PBEsol gives Co2InBi intermetallic (space group P21) (at 4 GPa) (remark: doubtful) a DOS within ~0.2 eV of E_F of 0.691 states/eV per atom. LDA predicts that a 2D form of FePTe3 (+1% in-plane uniaxial strain perpendicular to the shortest lattice vector) has a CBM depth below vacuum of 4.89 eV. rev-vdW-DF2 predicts that PbHgSSe (space group R3m) (at 1 GPa) has a ΔV/V_0 of -2.609 %. PBE gives LiInTe2 (space group P3m1) (+1.5% biaxial strain in the (0001) plane) a mean atomic volume of 35.1 Å³/atom. PBE gives ordered NiMo0.5W0.5Si4 (space group C222) a mean atomic volume of 13.3 Å³/atom. PBEsol predicts that MnFePtNi5 intermetallic (space group P4/mmm) has a mean atomic volume of 11.5 Å³/atom. PBE predicts that BVSi2 (space group R3m) (at 4 GPa) has a calculated VBM–CBM gap of 0.00 eV. PBEsol gives lanthanum lutetium oxide (LaLuO3) (space group P3m1) (+1.6% equibiaxial strain in (0001)) a lowest zone-center optical phonon frequency (negative if imaginary) of 99.21 cm^-1. PBE predicts that lanthanum yttrium scandium oxide (LaYSc2O6) (space group P-6m2) (uniaxial strain ε = +1% along [1-100]) has a lattice parameter a of 3.700 Å, a lattice parameter c of 24.73 Å, a ρ_calc of 4.718 g/cm3, an average distance from each atom to its closest neighbor of 2.129 Å, a smallest first-neighbour distance of yttrium of 2.328 Å and a distance from Y to its farthest first-shell neighbor of 2.347 Å. PBEsol predicts that ordered AlP0.5As0.25Sb0.25 (space group Pmm2) (-1% equibiaxial strain in (010)) has a distance from Al to its farthest first-shell neighbor of 2.613 Å and a strain component in the direction normal to (010) of 0.681 %. GW (G₀W₀@PBE) predicts that ScInAl2N4 (space group P3m1) has a calculated VBM–CBM gap of 2.54 eV. PBE predicts that ordered Cd0.25Zn0.75Te (space group R3m) has a ρ_calc of 5.449 g/cm3, an average distance from each atom to its closest neighbor of 2.696 Å, a lattice parameter a of 4.445 Å, a lattice parameter c of 43.75 Å and an average of the 4 shortest interatomic distances from the Te site of 2.728 Å. LDA gives InGaNAs (space group P3m1) (remark: doubtful) a Fermi velocity averaged over the Fermi surface of 4.908 10⁵ m/s. BLYP gives Co2NiCu intermetallic (space group Cm) a calculated VBM–CBM gap of 0.00 eV. PBEsol gives β1-trinickel silicide (+2% biaxial (001) strain at constant perpendicular cell length) (remark: without LO-TO splitting) an ω_max(Γ) of 313 cm^-1. PBE+D2 gives AgNiAl2 intermetallic (space group R3m) a calculated VBM–CBM gap of 0.00 eV.